Computed values

Task: estimate the PET-OMat-S (machine-learned potential) result for the (001) face of Ni-Cu compound Ni2Cu in C2/c (film thickness 10.1 Å).
Answer: γ_surf 1.80 J m⁻²

Task: estimate the LDA result for the (100) surface of Ni3Si in I4/mmm (3.5 Å film) (remark: doubtful: it includes the strain energy of another functional's geometry).
Answer: γ_surf 2.82 J m⁻²

Q: What does MS-B86bl give for the (110) surface of MgAgSn in F-43m (4.6 Å film) (remark: doubtful: it includes the strain energy of another functional's geometry)?
A: The γ_surf is 0.75 J m⁻².

Task: estimate the HISS result for the (100) face of Au-Ag compound Au2Ag in Pnma (film thickness 5.8 Å) (remark: doubtful: it includes the strain energy of another functional's geometry).
Answer: γ_surf 1.06 J m⁻²

Task: estimate the HSE06 result for the (11-20) surface of BaV2F6 in P-31m (11.0 Å film) (remark: not the ground state).
Answer: γ_surf 0.63 J m⁻²

Q: What does AM05 give for the (101) face of Mn-Al compound MnAl in I41/amd (film thickness 13.2 Å) (remark: doubtful: it includes the strain energy of another functional's geometry)?
A: The γ_surf is 2.65 J m⁻².

Task: estimate the HISS result for the (100) face of hafnium vanadium phosphide (HfV2P) in Cmcm (film thickness 5.0 Å) (remark: doubtful: it includes the strain energy of another functional's geometry).
Answer: γ_surf 2.87 J m⁻²

Q: What does LDA give for the (110) surface of CoPt3 in P4/mmm (5.8 Å film) (remark: doubtful: it includes the strain energy of another functional's geometry)?
A: The γ_surf is 2.86 J m⁻².

Q: What does PBEsol give for the (001) face of iron aluminum silicide (Fe8Al2Si) in C2/m (film thickness 5.3 Å)?
A: The γ_surf is 2.69 J m⁻².

Q: What does HISS give for the (101) face of barium yttrium cobalt phosphide (BaYCo4P4) in P4/mmm (film thickness 3.5 Å) (remark: doubtful: it includes the strain energy of another functional's geometry)?
A: The γ_surf is 0.82 J m⁻².

Q: What does revTPSS give for the (110) surface of K2Pd3Te4 in Fmmm (11.4 Å film) (remark: doubtful: it includes the strain energy of another functional's geometry)?
A: The γ_surf is 0.56 J m⁻².

Task: estimate the WC result for the (10-10) surface of Ti6N2O in P-31m (17.8 Å film) (remark: doubtful: it includes the strain energy of another functional's geometry).
Answer: γ_surf 2.96 J m⁻²